Compound, Space group, Functional, Nearest neighbours (Ag–Au) [Å], Nearest neighbours (Ba–Au) [Å]
BaAg3Au2, P6/mmm, r2SCAN, 2.85, 3.36